First-principles data

We ran r²SCAN on TiAl (space group P-6m2) (+0.8% biaxial strain in the (11-20) plane) and found that its atomic volume is 17 Å^3/atom.
We ran MACE-MPA-0 (machine-learned potential) on monoclinic Hf3PtSi4 (space group Pm) and found that its lowest zone-center optical phonon frequency (negative if imaginary) is 45.87 1/cm.
When hexagonal Mo3NbS8 (space group P-6m2) is calculated with GFN1-xTB (tight binding) (remark: doubtful: it relaxed to a cell whose proportions differ from the given one's by over 8%), the atomic volume is 17 Å^3/atom.
We ran PBE on trigonal La2YAl3O9 (space group P-3m1) (+1.6% [11-20] uniaxial strain, lateral dimensions fixed) and found that its hole effective mass mh* harmonically averaged over directions is 0.887 m_0, its energy difference ΔE with respect to the unstrained lattice is 3.164 meV per atom and its uniaxial stress (tension positive) is 5.736 GPa.